Calculated properties

We ran r2SCAN on the silicon–oxygen complex (Si_{Hf}–O_{i}) in o-hafnium oxide (space group Pca2_1) (charge +1, C1 symmetry, local vibrational mode: the only one, mainly a stretch of O-O) and found that its proportion of the vibrational mode's kinetic energy localised on the oxygen of the defect is 0.50 and its fractional contribution to the kinetic energy of the mode from one oxygen atom located 1.34 Å from the defect oxygen is 0.48.

When the Ru-C pair (Ru on Mo's site and interstitial C) in Mo (space group Im-3m) (108-site supercell, 3.56 Å apart, sharing 2 host neighbours, C beside 6 Mo) is calculated with r2SCAN, the shortest C-Mo interatomic distance is 1.95 Å.

We ran ωB97X-D3(BJ) on the gas-phase silylation ScCp2Cl + Si2H6 → Sc(SiH3)Cp2 + SiH3Cl and found that its bond length r(Sc–Cl) (reactant 1, reacting bond) is 2.37 Å, its Mayer bond order (MBO) of the reactive Sc–Cl bond in the first reactant is 1.00, its atomic charge of Sc in the first reactant from Hirshfeld population analysis is 0.44 e, its silicon-silicon internuclear separation in the reacting bond of the second reactant is 2.33 Å, its Mayer bond order of the reactive silicon–silicon bond in reactant 2 is 0.95 and its q_Hirshfeld(Si) at the reaction site in reactant 2 is 0.2 e.

When the protolytic elimination of HCl from WCl6 + H2O2 to form W(OOH)Cl5 in the gas phase is calculated with r2SCAN-D4//ωB97X-D3(BJ) (remark: the same calculation in ωB97M-V missed its lab check on transition metals' reaction enthalpies), the enthalpy of reaction at 298 K is -36.1 kJ mol⁻¹.

We ran r2SCAN on Cd on Al's site at the Sb core of the 30° Shockley partial in AlSb (space group F-43m) (Burgers vector 1/6⟨112⟩, line along ⟨110⟩, glide plane (111), core structure: glide set, with its core atoms paired along the line, one defect per 17.5 Å of line) (remark: this method missed its lab check in Si; includes the potential of a charged line, which depends on the cell) and found that its defect–dislocation binding energy at EF = EV + 0.14 eV, positive for attraction is 0.43 eV and its defect–dislocation binding energy at EF = EV + 0.78 eV, positive for attraction is 0.43 eV.

When copper on the silicon site (Cu_{Si}) in disilicon dinitride oxide (space group Cmc2_1) (total spin moment of 4 μB in the +1 charge state and 3 μB in the 0 charge state) is calculated with HSE06 + one-dimensional multiphonon theory (remark: such values missed their lab check badly, and real capture can be far faster), the σp(T = 300 K) for direct multiphonon capture of a hole at a defect of charge 0 is 1.6e-15 cm², the σp(T = 150 K) for direct multiphonon capture of a hole at a defect of charge 0 is 2.5e-15 cm², the σp(T = 450 K) for direct multiphonon capture of a hole at a defect of charge 0 is 1.2e-15 cm², the nonradiative hole capture coefficient at 300 K, direct multiphonon emission, for a centre initially in charge state 0 is 1.3e-08 cm³/s and the Ea of the hole-capture cross-section σp(T) around 300 K (initial charge state q = 0) is -0.02 eV.

We ran r2SCAN ΔSCF on r2SCAN+rVV10 geometries on a surface Zn atom (bonded to 3 O, and to O of the adsorbate; 0.1 Å above the adsorbate-free surface's top heavy atom) beside reacted acetic acid (split into C2H3O2 (on Zn) and H (on O)) on unfunctionalized (10-10) face of ZnO in the wurtzite structure (surface concentration Γ = 0.75 nm⁻²) (remark: other products may be lower) and found that its Zn 2p3/2 binding energy shift relative to the substrate peak is -0.02 eV, its initial-state contribution to the Zn 2p3/2 core-level shift relative to the substrate peak is -0.24 eV and its screening component of the substrate-referenced zinc 2p3/2 binding-energy shift is 0.22 eV.

When the post-reaction complex of the gas-phase protolysis W(CH3O)2F4 + CH3OH → W(CH3O)3F3 + HF (S = 0) is calculated with PW6B95-D3(BJ)//ωB97X-D3(BJ) (remark: not checked against measurements), the relative enthalpy ΔH at 298 K (isolated reactants taken as zero) is -26.9 kJ mol⁻¹.

When an O atom (bonded to 1 In and 2 Ga; 2.98 Å from the defect) at interstitial H (charge -1; as H on metal; nearest metals Ga at 1.7 Å, In at 1.9 Å, Ga at 2.8 Å, Ga at 3.0 Å and Ga at 3.0 Å) in a-In–Ga–Zn–O with cation ratio In:Ga:Zn = 2:3:1 is calculated with LAK on r2SCAN geometries (remark: such values missed their lab check; a learned potential made the glass; usually not the lowest form at this charge; the sign means little, as η is near 1), the nuclear quadrupole coupling constant C_Q of ¹⁷O is -3.31 MHz.

We ran RPBE//rev-vdW-DF2 on cleavage of iodine from surface-bound SiHI2, with SiHI and I both staying adsorbed, on Mo5Si3(110) terminated by silicon (remark: not checked against measurements) and found that its reaction energy for separately adsorbed reactants and products is -0.46 eV.

When substitutional In on an Hf site near the amorphous HfO2/amorphous InGa3Zn2O8 interface (d = 5.7 Å from interface 2 into a-HfO2, local coordination 7 × O) is calculated with HISS (remark: one site in one model; a metastable level in HSE06; the glass itself may hold the carrier; includes a wider rearrangement of the stack; the same calculation in HSE06 missed its lab check), the thermodynamic charge-state transition energy (0/-1) measured from the valence band top of amorphous InGa3Zn2O8 is 0.82 eV.

We ran r2SCAN on N on O's site next to Si on Hf's site in HfSiO4 (space group I41/amd) (charge -1) (remark: such values missed their lab check; the frozen core may make Si's shifts 10 to 20% too large) and found that its initial-state Si 2p core-level shift ΔEB with respect to the perfect crystal for the atom at 0.9 Å from the defect centre is 1.60 eV, its initial-state Si 2p core-level shift ΔEB with respect to the perfect crystal for the atom at 2.5 Å from the defect centre is -0.56 eV, its initial-state Si 2p core-level shift ΔEB with respect to the perfect crystal for the atom at 3.2 Å from the defect centre is 0.02 eV, its initial-state Si 2p core-level shift ΔEB with respect to the perfect crystal for the atom at 3.4 Å from the defect centre is -0.88 eV and its initial-state Si 2p core-level shift ΔEB with respect to the perfect crystal for the atom at 4.7 Å from the defect centre is -0.56 eV.

We ran r2SCAN-D4//ωB97X-D3(BJ) on the gas-phase protolysis Ir(acac)3 + HI → Ir(acac)2I + Hacac (Hacac: acetylacetone (enol), acac: acetylacetonate) (remark: the same calculation in ωB97M-V missed its lab check on transition metals' reaction enthalpies) and found that its enthalpy of reaction at 298 K is 62.2 kJ mol⁻¹.

We ran rev-vdW-DF2 on the band of the O-H stretch of weakly hydrogen-bonded OH bonded to Si (one mode per cell) at the reacting site after the step O-H* + SiH2I2 → O-SiH2I* + HI on hydroxylated α-cristobalite SiO2(101) (single silanols, 4.9 OH/nm²) (simulation cell of 1.6 nm²) (remark: not checked against measurements; the product may have lower forms) and found that its IR intensity per cell with the field normal to the surface is 150 km/mol.

When the silicon–vacancy complex (Si_{C}–V_{C}) in 4H-silicon carbide (C_k–C_k site pair, M(q = -1) = 1 μ_B, M(q = -2) = 0 μ_B) is calculated with HSE06 + one-dimensional multiphonon theory (remark: the same atoms are lower as another defect; it has rearranged away from the named sites; the carrier changes its orbital on the way; one vibration describes it poorly; such values missed their lab check badly, and real capture can be far faster), the σn (direct multiphonon, 300 K, q = -1) is 1.4e-20 cm², the σn (direct multiphonon, 450 K, q = -1) is 6e-19 cm², the electron capture coefficient Cn at 300 K by direct multiphonon capture, initial charge state -1 is 2.7e-13 cm³/s and the thermal activation energy of σn near 300 K, electron capture at q = -1 is 0.29 eV.

We ran harmonic transition-state theory on optB88-vdW//rev-vdW-DF2 on the reaction Rh(Cp)* → Rh(cyclo[CCHCHCHCH])* + H* on Si-terminated MnP-type RhSi(011) (axes b < a < c) precovered with 15.2 Si per nm² (1.58 nm² cell) (remark: the same calculation in rev-vdW-DF2 missed its lab check on clean surfaces' barriers; the surface itself rearranges; an adsorbed state may be short-lived) and found that its log10 of the reverse reaction rate per site in s⁻¹ at unit coverages and 300 °C is -3.5.

When cadmium on the aluminum site (Cd_{Al}) in ordered AlSb0.75As0.25 (space group P-43m) (ordered alloy, under the most favorable growth conditions for the defect, Δμ_Cd = 0 eV and Δμ_Al = -0.32 eV relative to the elemental phases) is calculated with r2SCAN+rVV10 with HSE06 band edges (remark: the defect may not keep this charge in a larger cell; not checked against measurements), the ΔEf(q = +1) with the Fermi energy at the VBM is 1.71 eV.

When Pd on Bi's site in rhombohedral Bi2Te3 (space group R-3m) (with the pure elements as reservoirs) is calculated with r2SCAN+rVV10 with HSE06 band edges (remark: not checked against measurements), the defect formation enthalpy with the Fermi energy at midgap is 0.99 eV and the lowest-formation-energy charge state at midgap is 0.00 e.

We ran PBEsol on HSE06 geometries on Hf on Si's site next to a vacancy of N in beta-Si3N4 (space group P63/m) (charge -2, spin 1/2, on the N site with 3 Si at a mean 1.74 Å, about Cs symmetry, nucleus: N with 3 Si at 1.71 to 1.82 Å, 3.84 Å from the atom with the most spin, mean of 2 alike) and found that its ¹⁴N isotropic hyperfine coupling constant is 10.0 MHz, its dipolar hyperfine coupling T of ¹⁴N (A∥ = A_iso + 2T) is 0.75 MHz, its ¹⁴N quadrupole coupling constant e²qQ/h is -2.16 MHz and its N↑ − N↓ in the atom's Voronoi cell is 0.023 electrons.

When the reaction Ti(CH3NCH2)* → Ti* + CH3NCH2* on Si/Ti-terminated C54-TiSi2(131) (axes a < b < c) is calculated with rev-vdW-DF2 (remark: this method puts whole depositions too far uphill), the reaction energy for separately adsorbed reactants and products is 0.35 eV.

We ran DD-r2SCAN on the magnesium–hydrogen complex (Mg_{Sc}–H_{i}) in cubic scandium oxide (lowest-energy configuration for each charge state) (remark: the pair may not be bound; not checked against measurements) and found that its relaxation volume (charge state -2, electron reservoir at the VBM) is 3.0 Å3, its ΔV_rel (q = -2, EF = EC) is 0.4 Å3, its (dE_f/dε_∥)_min over orientations, (001) biaxial strain, tension positive, q = -2, EF = E_VBM is -47 meV/%, its (dE_f/dε_∥)_max over orientations, (001) biaxial strain, tension positive, q = -2, EF = E_VBM is -33 meV/%, its strain derivative of the defect formation energy for uniaxial stress along [110] (tensile strain positive), charge state -2, EF at the VBM, minimum over defect orientations is -30 meV/% and its max. dE_f/dε over orientations (uniaxial stress ∥ [110], tensile ε > 0, q = -2, EF = E_VBM) is 5 meV/%.

We ran PBEsol ΔSCF on r2SCAN geometries on an O atom (bonded to 3 Hf at 1.99 to 2.19 Å; 2.2 Å from the defect's centre; 3.6 Å into the amorphous HfO2 from the electrode's outer plane) at interstitial F (1.7 Å into the amorphous HfO2 from the electrode's outer plane) in a stack of a-HfO2 between two TiN(001) contacts (remark: atoms' shifts narrowly missed their lab check; one small model of the interface; the stack has a lower, rebuilt form; includes a wider rearrangement of the stack; atoms move off their sites; the shift's zero is unsure by a few tenths of an eV) and found that its ΔEB(O 1s) relative to the mean EB 3 to 5.5 Å from the metal in amorphous HfO2 without the defect is -0.40 eV, its initial-state contribution to the O 1s core-level shift relative to the average line 3 to 5.5 Å from the metal in defect-free amorphous HfO2 is -0.54 eV and its final-state relaxation contribution to the O 1s BE shift relative to the average for atoms 3 to 5.5 Å from the metal in pristine amorphous HfO2 is 0.14 eV.

We ran RPBE on rescaled PBEsol geometries on atomic iodine adsorbed on the (100) surface of copper (space group Fm-3m) (I adsorbed at the step and coordinated to 2 Cu in the edge row and 2 Cu in the terrace, on unreconstructed stepped (9 -1 1) with 11.4 Å terraces and steps parallel to [011], one I every 7.6 Å along the step) (remark: not checked against measurements) and found that its energy relative to the most stable terrace site is -0.06 eV.

We ran PBEsol ΔSCF on r2SCAN+rVV10 geometries on a C atom (bonded to 3 C) of intact adsorbed Ru(EtCp)2 on distorted cubic TaN(100) without adsorbates (surface concentration Γ = 0.65 nm⁻²) (remark: its lab check passed, but had no case like this; the thin slab distorts; the surface is metastable, as it has a lower form; a lower magnetic state wasn't used; partly dissociated, with a bond stretched by over 18%; the slab is probably too thin, so it may be 0.4 eV off; a bond of the surface opens) and found that its C 1s binding energy (referenced to the Fermi level, calibrated to one measured line) is 284.28 eV.